Computed values

Calculations on HfMoSb4 (Cm) with HSEsol yield a density of 9.54 g/cm³ and an energy above competing phases of -3 meV/atom.